r²SCAN run on Ca3AuZn8 (R3m) finished: unscreened free-carrier plasma energy ħω_p = 4.39 eV, energy of the lowest plasmon mode = 11.45 eV, plasmonic figure of merit −ε′/ε″ at 633 nm = 0.70, opaque-surface solar absorptance α_sol = 27 %, light transmittance τv of a 10 nm layer = 21 %, width of the energy range where the principal components of Re ε differ in sign = 0.00 eV
r²SCAN run on ScHf₂Pd₄Ge₄ (Immm) finished: unscreened free-carrier plasma energy ħω_p = 2.52 eV, minimum Drude plasma frequency over polarization directions = 1.82 eV, energy of the lowest plasmon mode = 16.82 eV, opaque-surface solar absorptance α_sol = 50 %, light transmittance τv of a 10 nm layer = 24 %, width of the energy range where the principal components of Re ε differ in sign = 0.00 eV
r²SCAN run on La2In3Si2 (C2/m) finished: unscreened free-carrier plasma energy ħω_p = 3.91 eV, minimum Drude plasma frequency over polarization directions = 3.53 eV, energy of the lowest plasmon mode = 12.77 eV, plasmonic figure of merit −ε′/ε″ at 633 nm = 0.25, opaque-surface solar absorptance α_sol = 38 %, light transmittance τv of a 10 nm layer = 21 %
r²SCAN run on Sc8As3PSe3 (R-3m) finished: unscreened free-carrier plasma energy ħω_p = 2.71 eV, energy of the lowest plasmon mode = 17.72 eV, opaque-surface solar absorptance α_sol = 58 %, light transmittance τv of a 10 nm layer = 56 %, width of the energy range where the principal components of Re ε differ in sign = 0.00 eV, average imaginary part of the interband relative permittivity (800–2500 nm) = 16
r²SCAN run on Sc₃Hf₃TiN₈ (R3̄m) finished: unscreened free-carrier plasma energy ħω_p = 3.82 eV, energy of the lowest plasmon mode = 14.29 eV, opaque-surface solar absorptance α_sol = 66 %, light transmittance τv of a 10 nm layer = 76 %, width of the energy range where the principal components of Re ε differ in sign = 0.00 eV, average imaginary part of the interband relative permittivity (800–2500 nm) = 0.78
r²SCAN run on CaLa₂Cu₉ (R3̄m) finished: unscreened free-carrier plasma energy ħω_p = 3.02 eV, minimum Drude plasma frequency over polarization directions = 2.54 eV, energy of the lowest plasmon mode = 11.42 eV, plasmonic figure of merit −ε′/ε″ at 633 nm = 0.72, opaque-surface solar absorptance α_sol = 31 %, light transmittance τv of a 10 nm layer = 28 %
r2SCAN+rVV10 run on La₈As₃Se₅ (R3̄m) finished: unscreened free-carrier plasma energy ħω_p = 4.13 eV, minimum Drude plasma frequency over polarization directions = 4.00 eV, energy of the lowest plasmon mode = 1.61 eV, transparency bandwidth above the plasmon resonance = 0.12 eV, opaque-surface solar absorptance α_sol = 55 %, light transmittance τv of a 10 nm layer = 72 %
r²SCAN run on SrRh₂GeSi (P4/nmm) finished: unscreened free-carrier plasma energy ħω_p = 3.79 eV, minimum Drude plasma frequency over polarization directions = 1.88 eV, energy of the lowest plasmon mode = 14.77 eV, plasmonic figure of merit −ε′/ε″ at 633 nm = 0.71, opaque-surface solar absorptance α_sol = 38 %, light transmittance τv of a 10 nm layer = 39 %
r²SCAN run on YMg₉Ag₃ (C2/m) finished: unscreened free-carrier plasma energy ħω_p = 4.83 eV, minimum Drude plasma frequency over polarization directions = 4.66 eV, energy of the lowest plasmon mode = 10.48 eV, plasmonic figure of merit −ε′/ε″ at 633 nm = 0.61, opaque-surface solar absorptance α_sol = 26 %, light transmittance τv of a 10 nm layer = 24 %
r²SCAN run on Ag₂PtIn (P4/mmm) finished: unscreened free-carrier plasma energy ħω_p = 7.21 eV, minimum Drude plasma frequency over polarization directions = 6.38 eV, plasmonic figure of merit −ε′/ε″ at 633 nm = 0.71, opaque-surface solar absorptance α_sol = 28 %, light transmittance τv of a 10 nm layer = 37 %, width of the energy range where the principal components of Re ε differ in sign = 0.00 eV
r²SCAN run on NbPt₄ (Imma) finished: unscreened free-carrier plasma energy ħω_p = 3.27 eV, minimum Drude plasma frequency over polarization directions = 2.84 eV, opaque-surface solar absorptance α_sol = 38 %, light transmittance τv of a 10 nm layer = 10 %, width of the energy range where the principal components of Re ε differ in sign = 0.00 eV, average imaginary part of the interband relative permittivity (800–2500 nm) = 48
r²SCAN run on Zr₂BS MAX phase finished: unscreened free-carrier plasma energy ħω_p = 4.07 eV, minimum Drude plasma frequency over polarization directions = 1.56 eV, energy of the lowest plasmon mode = 19.44 eV, opaque-surface solar absorptance α_sol = 54 %, light transmittance τv of a 10 nm layer = 36 %, width of the energy range where the principal components of Re ε differ in sign = 0.50 eV
r²SCAN run on CaRhPdGe2 (I-4m2) finished: unscreened free-carrier plasma energy ħω_p = 4.27 eV, minimum Drude plasma frequency over polarization directions = 4.16 eV, energy of the lowest plasmon mode = 15.05 eV, plasmonic figure of merit −ε′/ε″ at 633 nm = 0.30, opaque-surface solar absorptance α_sol = 43 %, light transmittance τv of a 10 nm layer = 37 %
r²SCAN run on Y2Rh3PdGa4 (P-4m2) finished: unscreened free-carrier plasma energy ħω_p = 4.46 eV, minimum Drude plasma frequency over polarization directions = 3.51 eV, energy of the lowest plasmon mode = 13.69 eV, plasmonic figure of merit −ε′/ε″ at 633 nm = 0.33, opaque-surface solar absorptance α_sol = 36 %, light transmittance τv of a 10 nm layer = 30 %
r²SCAN run on Ca4LaZn5 (P4/mmm) finished: unscreened free-carrier plasma energy ħω_p = 4.60 eV, minimum Drude plasma frequency over polarization directions = 3.99 eV, energy of the lowest plasmon mode = 11.54 eV, plasmonic figure of merit −ε′/ε″ at 633 nm = 0.45, opaque-surface solar absorptance α_sol = 33 %, light transmittance τv of a 10 nm layer = 35 %
r²SCAN run on LaFe₂Ga₂C (P4/mmm) finished: unscreened free-carrier plasma energy ħω_p = 2.58 eV, minimum Drude plasma frequency over polarization directions = 1.93 eV, energy of the lowest plasmon mode = 14.60 eV, opaque-surface solar absorptance α_sol = 46 %, light transmittance τv of a 10 nm layer = 25 %, width of the energy range where the principal components of Re ε differ in sign = 0.00 eV
r²SCAN run on Pd₂Pt (I4/mmm) finished: unscreened free-carrier plasma energy ħω_p = 7.31 eV, minimum Drude plasma frequency over polarization directions = 7.03 eV, plasmonic figure of merit −ε′/ε″ at 633 nm = 1.1, opaque-surface solar absorptance α_sol = 22 %, light transmittance τv of a 10 nm layer = 20 %, width of the energy range where the principal components of Re ε differ in sign = 0.00 eV
r2SCAN+rVV10 run on SrCuBiSb (P4/nmm) finished: unscreened free-carrier plasma energy ħω_p = 5.20 eV, minimum Drude plasma frequency over polarization directions = 1.97 eV, energy of the lowest plasmon mode = 2.44 eV, transparency bandwidth above the plasmon resonance = 0.00 eV, plasmonic figure of merit −ε′/ε″ at 633 nm = 0.27, opaque-surface solar absorptance α_sol = 40 %
r²SCAN run on SrTiTaIr₂ (I4̄m2) finished: unscreened free-carrier plasma energy ħω_p = 3.04 eV, energy of the lowest plasmon mode = 13.54 eV, opaque-surface solar absorptance α_sol = 51 %, light transmittance τv of a 10 nm layer = 31 %, width of the energy range where the principal components of Re ε differ in sign = 0.00 eV, average imaginary part of the interband relative permittivity (800–2500 nm) = 26
r²SCAN run on Hf₃Ru₃Ge₂Si (P6̄2m) finished: unscreened free-carrier plasma energy ħω_p = 4.01 eV, minimum Drude plasma frequency over polarization directions = 1.84 eV, energy of the lowest plasmon mode = 19.99 eV, opaque-surface solar absorptance α_sol = 46 %, light transmittance τv of a 10 nm layer = 20 %, width of the energy range where the principal components of Re ε differ in sign = 0.96 eV
r²SCAN run on La₃AgGa₃Ge₂ (P6̄2m) finished: unscreened free-carrier plasma energy ħω_p = 2.70 eV, minimum Drude plasma frequency over polarization directions = 2.49 eV, energy of the lowest plasmon mode = 12.85 eV, plasmonic figure of merit −ε′/ε″ at 633 nm = 0.04, opaque-surface solar absorptance α_sol = 41 %, light transmittance τv of a 10 nm layer = 17 %
r²SCAN run on ScZrPd₂ (P4/mmm) finished: unscreened free-carrier plasma energy ħω_p = 5.99 eV, minimum Drude plasma frequency over polarization directions = 5.78 eV, energy of the lowest plasmon mode = 11.31 eV, plasmonic figure of merit −ε′/ε″ at 633 nm = 1.1, opaque-surface solar absorptance α_sol = 37 %, light transmittance τv of a 10 nm layer = 58 %
r²SCAN run on Ca3Mg2Zn7 (R-3m) finished: unscreened free-carrier plasma energy ħω_p = 5.36 eV, minimum Drude plasma frequency over polarization directions = 5.21 eV, energy of the lowest plasmon mode = 11.84 eV, plasmonic figure of merit −ε′/ε″ at 633 nm = 1.1, opaque-surface solar absorptance α_sol = 25 %, light transmittance τv of a 10 nm layer = 30 %
r²SCAN run on ordered Mg₀.₂Zn₀.₈Pt (P4/mmm) finished: unscreened free-carrier plasma energy ħω_p = 6.78 eV, energy of the lowest plasmon mode = 14.72 eV, plasmonic figure of merit −ε′/ε″ at 633 nm = 0.41, opaque-surface solar absorptance α_sol = 34 %, light transmittance τv of a 10 nm layer = 30 %, width of the energy range where the principal components of Re ε differ in sign = 0.00 eV
r²SCAN run on SrAu₃Al₄ (P4/mmm) finished: unscreened free-carrier plasma energy ħω_p = 6.18 eV, minimum Drude plasma frequency over polarization directions = 4.73 eV, energy of the lowest plasmon mode = 13.78 eV, plasmonic figure of merit −ε′/ε″ at 633 nm = 1.3, opaque-surface solar absorptance α_sol = 30 %, light transmittance τv of a 10 nm layer = 46 %
r²SCAN run on TiNiPtAl (F-43m) finished: unscreened free-carrier plasma energy ħω_p = 3.98 eV, energy of the lowest plasmon mode = 17.27 eV, opaque-surface solar absorptance α_sol = 48 %, light transmittance τv of a 10 nm layer = 26 %, average imaginary part of the interband relative permittivity (800–2500 nm) = 29
r²SCAN run on Pd₃Pt₅ (P4/mmm) finished: unscreened free-carrier plasma energy ħω_p = 7.15 eV, minimum Drude plasma frequency over polarization directions = 6.77 eV, plasmonic figure of merit −ε′/ε″ at 633 nm = 1.1, opaque-surface solar absorptance α_sol = 21 %, light transmittance τv of a 10 nm layer = 19 %, width of the energy range where the principal components of Re ε differ in sign = 0.00 eV
r²SCAN run on Ag₂Ga₈Al (C2/m) finished: unscreened free-carrier plasma energy ħω_p = 5.41 eV, minimum Drude plasma frequency over polarization directions = 4.73 eV, energy of the lowest plasmon mode = 13.30 eV, plasmonic figure of merit −ε′/ε″ at 633 nm = 0.50, opaque-surface solar absorptance α_sol = 26 %, light transmittance τv of a 10 nm layer = 11 %
r²SCAN run on LaAuSi (P6₃/mmc) finished: unscreened free-carrier plasma energy ħω_p = 2.52 eV, minimum Drude plasma frequency over polarization directions = 1.46 eV, energy of the lowest plasmon mode = 13.31 eV, opaque-surface solar absorptance α_sol = 51 %, light transmittance τv of a 10 nm layer = 39 %, width of the energy range where the principal components of Re ε differ in sign = 0.00 eV
r²SCAN run on Ba2Pt3AgZn4 (P-4m2) finished: unscreened free-carrier plasma energy ħω_p = 3.88 eV, minimum Drude plasma frequency over polarization directions = 2.99 eV, energy of the lowest plasmon mode = 19.89 eV, plasmonic figure of merit −ε′/ε″ at 633 nm = 0.51, opaque-surface solar absorptance α_sol = 39 %, light transmittance τv of a 10 nm layer = 32 %
r²SCAN run on Ca3Zn8In (R3m) finished: unscreened free-carrier plasma energy ħω_p = 4.44 eV, minimum Drude plasma frequency over polarization directions = 4.33 eV, energy of the lowest plasmon mode = 11.71 eV, plasmonic figure of merit −ε′/ε″ at 633 nm = 1.0, opaque-surface solar absorptance α_sol = 22 %, light transmittance τv of a 10 nm layer = 18 %
r²SCAN run on ZrPt₆Zn₅ (Cmmm) finished: unscreened free-carrier plasma energy ħω_p = 4.98 eV, minimum Drude plasma frequency over polarization directions = 3.21 eV, opaque-surface solar absorptance α_sol = 41 %, light transmittance τv of a 10 nm layer = 21 %, width of the energy range where the principal components of Re ε differ in sign = 0.00 eV, average imaginary part of the interband relative permittivity (800–2500 nm) = 31